formula  case  functional  remark  result
Se + Ag system (two neutral atoms in free space)  lowest-energy state found, zero impact parameter, as a function of c.m. collision energy  scalar-relativistic MP2  not checked against measurements  apsis of the collision at 1 eV 1.843 angstrom; apsis of the collision at 3 eV 1.751 angstrom; apsis of the collision at 10 eV 1.580 angstrom; apsis of the collision at 30 eV 1.370 angstrom; apsis of the collision at 100 eV 1.118 angstrom; apsis of the collision at 300 eV 0.893 angstrom
Na + Xe system (two neutral atoms in free space)  lowest-energy state found, zero impact parameter, as a function of c.m. collision energy  scalar-relativistic Hartree-Fock  not checked against measurements  apsis of the collision at 1000 eV 0.526 angstrom
an isolated pair of neutral B and I atoms  lowest electronic state found, head-on collision, by centre-of-mass energy  scalar-relativistic Hartree-Fock  not checked against measurements  apsis of the collision at 1 eV 1.658 angstrom; apsis of the collision at 3 eV 1.572 angstrom; apsis of the collision at 10 eV 1.400 angstrom; apsis of the collision at 30 eV 1.178 angstrom; apsis of the collision at 100 eV 0.880 angstrom; apsis of the collision at 300 eV 0.633 angstrom
As + Re system (two neutral atoms in free space)  lowest-energy state found, zero impact parameter, as a function of c.m. collision energy  scalar-relativistic r2SCAN  not checked against measurements  apsis of the collision at 1000 eV 0.670 angstrom; apsis of the collision at 3000 eV 0.4964 angstrom
an isolated pair of neutral Zr atoms  lowest electronic state found, head-on collision, by centre-of-mass energy  scalar-relativistic ωB97M-V  not checked against measurements  apsis of the collision at 1 eV 1.811 angstrom; apsis of the collision at 3 eV 1.732 angstrom; apsis of the collision at 10 eV 1.588 angstrom; apsis of the collision at 30 eV 1.399 angstrom; apsis of the collision at 100 eV 1.148 angstrom; apsis of the collision at 300 eV 0.907 angstrom
Be + Os system (two neutral atoms in free space)  lowest-energy state found, zero impact parameter, as a function of c.m. collision energy  scalar-relativistic PBE0  not checked against measurements; lacks spin-orbit coupling, which matters here  apsis of the collision at 1 eV 1.508 angstrom; apsis of the collision at 3 eV 1.422 angstrom; apsis of the collision at 10 eV 1.252 angstrom; apsis of the collision at 30 eV 1.031 angstrom; apsis of the collision at 100 eV 0.788 angstrom
an isolated pair of neutral Cu and Nb atoms  lowest electronic state found, head-on collision, by centre-of-mass energy  scalar-relativistic MP2  not checked against measurements  apsis of the collision at 1 eV 1.852 angstrom; apsis of the collision at 3 eV 1.720 angstrom; apsis of the collision at 300 eV 0.810 angstrom; apsis of the collision at 1000 eV 0.605 angstrom; apsis of the collision at 3000 eV 0.4259 angstrom
isolated neutral Rh–Rh atom pair  lowest-energy state found, zero impact parameter, as a function of c.m. collision energy  scalar-relativistic MP2  not checked against measurements; less sure, as one determinant describes the pair poorly  apsis of the collision at 1000 eV 0.693 angstrom
Co + As system (two neutral atoms in free space)  lowest-energy state found, zero impact parameter, as a function of c.m. collision energy  scalar-relativistic PBE0  not checked against measurements  apsis of the collision at 1000 eV 0.555 angstrom; apsis of the collision at 3000 eV 0.3893 angstrom
Mn + W system (two neutral atoms in free space)  lowest-energy state found, zero impact parameter, as a function of c.m. collision energy  scalar-relativistic PBE0  not checked against measurements; lacks spin-orbit coupling, which matters here  apsis of the collision at 1 eV 1.748 angstrom; apsis of the collision at 3 eV 1.616 angstrom; apsis of the collision at 10 eV 1.432 angstrom; apsis of the collision at 30 eV 1.252 angstrom; apsis of the collision at 100 eV 1.037 angstrom
Cs + Hg system (two neutral atoms in free space)  lowest-energy state found, zero impact parameter, as a function of c.m. collision energy  scalar-relativistic LDA  not checked against measurements  apsis of the collision at 1 eV 2.664 angstrom; apsis of the collision at 3 eV 2.309 angstrom; apsis of the collision at 10 eV 1.935 angstrom; apsis of the collision at 30 eV 1.620 angstrom; apsis of the collision at 100 eV 1.304 angstrom; apsis of the collision at 300 eV 1.044 angstrom
Be + Kr system (two neutral atoms in free space)  lowest-energy state found, zero impact parameter, as a function of c.m. collision energy  scalar-relativistic MP2  not checked against measurements  apsis of the collision at 1 eV 2.248 angstrom; apsis of the collision at 3 eV 1.751 angstrom; apsis of the collision at 10 eV 1.371 angstrom; apsis of the collision at 30 eV 1.083 angstrom; apsis of the collision at 100 eV 0.772 angstrom; apsis of the collision at 300 eV 0.532 angstrom